When Pd1 Ti4 Zn1 in P4/mmm, tetragonal is calculated with r²SCAN+rVV10, the shear modulus of elasticity is 61 GPa and the modulus of elasticity in tension is 159 GPa. When Al3 Be1 C36 Li1 Si33 in Cm, monoclinic is calculated with r²SCANh, the volume per atom is 10.2 Å^3/atom. We ran r²SCAN+D4 on In2Se7 in P21/c and found that its E_f is -0.32 eV/atom. When 3R-moly disulfide in R3m, rhombohedral is calculated with r²SCAN+rVV10, the E_f is -0.99 eV/atom. Experimentally, MoS2 (P63/mmc) has a formation enthalpy of -65.8 kcal/mol (298 K, crystalline, fluorine bomb calorimetry).